First-principles data

## Ti2Ni3Cu in P-3m1, neutral Ni-on-Ti antisite, 36-atom cell, from the pure elements
DFT (r2SCAN) results
remark: doubtful: a reported test of magnetic order or of stability may not show what is said of it
E_form: 0.3 eV

## TaNb3S10 in P1
DFT (PBEsol) results
remark: doubtful: the gap is so narrow that the bands may be inverted
average electron effective mass: 0.66 m_0

## Co3Ga2 in P4/mmm, #123
PET-OMat-S (machine-learned potential) results
volume per atom: 12 Å³ per atom

## CaTl2PbBr6 in R3
DFT (PBEsol) results
formation energy from the elements: -1.3 eV/atom

## In3S2Se2 in R3m, #160, neutral vacant In site (site 2 of 4), 28-atom cell
vdW-DF2 results
D(E) averaged from about 0.4 eV below to about 0.4 eV above EF: 0.159 states/eV per atom

## double perovskite Ca2InO6Os, neutral antisite Ca on the In sublattice, 40-atom cell, from the pure elements
DFT (PBEsol) results
remark: not the ground state
E_form: -3.0 eV

## Ga2MnNi3 (10-10) surface in P-3m1, #164, 7.0 Å film
PBEsol+DMFT results
largest long-lived d-shell local moment in the paramagnetic state: 3.566 Bohr magnetons
maximum short-time (τ = 0) d-shell moment: 3.713 Bohr magnetons

## BiCdMgSbSr in Cm, #8
DFT (r2SCAN) results
average distance d_avg from Cd to the 4 nearest atoms: 2.932 Å

## Ca2MgRh2 (100) surface in P4/mbm, #127, 10.4 Å film
TM results
theoretical electronic band gap: 0.0 eV

## CaSb (10-10) surface in P63/mmc, #194, 8.2 Å film
hybrid DFT (HSE06) results
remark: doubtful: it includes the strain energy of another functional's geometry
surface energy γ: 0.5 J m⁻²

## HfZr4Zn5 in P4/mmm, (110) surface, 4.6 Å film
DFT (r2SCAN) results
surface energy γ: 1.8 J m⁻²

## Rh3Ti4 in R-3, #148, neutral antisite Rh on the Ti sublattice (next to 7 Rh and 1 Ti), 28-atom cell, Rh-rich
SevenNet-l3i5 (machine-learned potential) results
E_form: -1.4 eV

## ZrTi3Te8 in R-3m
mTASK results
D(E) averaged from about 0.4 eV below to about 0.4 eV above EF: 0.288 states/eV per atom

## AsCrTe in Pca21, #29
PBEsol+DMFT results
largest long-lived d-shell local moment in the paramagnetic state: 3.367 Bohr magnetons
maximum short-time (τ = 0) d-shell moment: 3.575 Bohr magnetons

## Ga7AlAs2Sb6 in Pm, neutral Sb vacancy (site 5 of 6), 32-atom cell, from the pure elements
DFT (LDA) results
remark: doubtful: it includes the strain energy of another functional's geometry
E_form: 2.9 eV

## PtS5Sn3Te3 in Cm, #8, In incorporated on the Sn sublattice (site 1 of 3), 1 in 6
HISS results
D(E) averaged from about 0.4 eV below to about 0.4 eV above EF: 0.099 states/eV per atom

## La4RhIn in C2/c, (001) surface, 8.4 Å film
hybrid DFT (HSE06) results
work function Φ: 2.7 eV

## La2Pt4AuSn3 in P-4m2, neutral Pt vacancy (site 3 of 3), 30-atom cell, from the pure elements
hybrid DFT (HSE06) results
remark: doubtful: it includes the strain energy of another functional's geometry
E_form: 1.6 eV

## MnFeAl2 in I-4m2, Ga substituting for Al (site 2 of 2), 1 in 18
DFT (PBEsol) results
D(E) averaged from about 0.4 eV below to about 0.4 eV above EF: 0.752 states/eV per atom
spin polarisation near the Fermi level: -35.08 %
net spin magnetisation per cell: 40.81 Bohr magnetons
maximum atom-resolved spin moment: 2.515 Bohr magnetons

## BaO6Ta4 in P4/mmm, #123, Sr incorporated on the Ba sublattice, 1 in 4
DFT (PBEsol) results
D(E) averaged from about 0.4 eV below to about 0.4 eV above EF: 0.205 states/eV per atom

## Pd4Ag3Te in I4/mmm
BEEF-vdW results
D(E) averaged from about 0.4 eV below to about 0.4 eV above EF: 0.439 states/eV per atom

## ordered Ga0.5Al0.5Sb in C222, #21, neutral Ga self-interstitial, 24-atom cell
DFT (r2SCAN) results
largest atomic shift in the host crystal: 0.109 Å

## Ni7Pd5Sc2Ti2 in I-42m, #121
DFT (PBEsol) results
volume per atom: 13 Å³ per atom

## Fe2MnNi (11-20) surface in R-3m, #166, 7.3 Å film
DFT (PBEsol) results
remark: doubtful
magnetic moment: 1.3 μB/atom